First-principles data

Crystal; Symmetry; Case; Functional; Remark; Result; experiment
Sn knocked out of AlAs at −1.5% strain; -; -; VASP (LDA); -; "threshold displacement energy 13.1 eV; minimum incident electron energy to displace an atom 480 keV; Frenkel-pair formation energy EFP 6.29 eV; defect-pair relaxation volume V_rel -4.43 Å³"; -
β-GaO(OH); Pmn21; -; r2SCAN; without LO-TO splitting; top zone-centre optical mode 2801 cm⁻¹; -
BaScSb; I4/mmm, No. 139; -; r2SCAN+rVV10; -; "mass density 5.16 g/cm^3; formation energy ΔEcp relative to the most competing phases 53 meV per atom; cohesive energy 4.07 eV per atom; total DOS at the Fermi energy 0.64 per eV per atom"; -
CsPb4LaF12; C2, No. 5; -; r2SCAN; -; enthalpy of formation -3.01 eV per atom; -
(211)-oriented tetragonal Cr2B surface; -; spin-paired calculation; PBE; -; E_vac − EF 4.85 eV; Cr2B (phase not stated): work function 2.58 eV (298 K)
(001)-oriented TaWMo surface; Fmm2, No. 42; -; r2SCAN+rVV10; -; γ_surf 3.36 J/m2; -
CsMgH3; R-3m, No. 166; -; HSE06; -; theoretical E_gap 3.68 eV; -
crystal of AlSb with zinc doping of 10^17.6 per cm³, thermally annealed at 400 °C following 400 °C growth at anion share 0.27 under hydrogen at 10^−1 bar; -; -; HSE (33% exact exchange) defect energies in mass action; -; "log10 p (cm^-3) 17.52; supersaturation Δμ -0.233 eV"; -